Computed values

the (013) Cs2 O4 Te1 surface in Pnma was studied in r2SCAN+rVV10, where its surface formation energy equals 0.32 J m⁻².

the (02$\bar{2}$1) Ru1 Sc2 Zn3 surface in R$\bar{3}$m was studied in r2SCAN+rVV10, where its surface formation energy equals 1.73 J m⁻².

Within r2SCAN meta-GGA, the (103) surface of BaAuSn3 in I4mm is found to have a surface formation energy of 0.57 J m⁻².

the (10$\bar{1}$) O6 Sr3 W1 surface in P2$_{1}$/c was studied in r2SCAN meta-GGA, where its surface formation energy equals 0.96 J m⁻².

the (102) Cd1 In2 Se4 surface in I$\bar{4}$2m was studied in r2SCAN+rVV10, where its surface formation energy equals 0.59 J m⁻².

the (110) Ge1 Se4 Zn2 surface in I$\bar{4}$ was studied in r2SCAN meta-GGA, where its surface formation energy equals 0.65 J m⁻².

the (100) eta-Nb$_{3}$Fe$_{3}$N surface in Fd$\bar{3}$m was studied in r2SCAN+rVV10, where its surface formation energy equals 3.22 J m⁻².

The (10-14) surface of TaVC2 in R-3m was studied in r2SCAN meta-GGA, where its surface formation energy equals 1.52 J m⁻².

the (101) Ru1 Sc5 surface in C2/m was studied in r2SCAN+rVV10, where its surface formation energy equals 1.33 J m⁻².

Within r2SCAN meta-GGA, the (11$\bar{2}$0) Cs2 Ge1 O12 Te3 surface in R$\bar{3}$m (remark: may be polar) is found to have a surface formation energy of 1.20 J m⁻².

Within r2SCAN meta-GGA, the (10$\bar{1}$0) Ga3 Hf5 surface in P6$_{3}$/mcm is found to have a surface formation energy of 2.05 J m⁻².

The (20-23) surface of PtAs in P63/mmc was studied in r2SCAN meta-GGA, where its surface formation energy equals 0.59 J m⁻².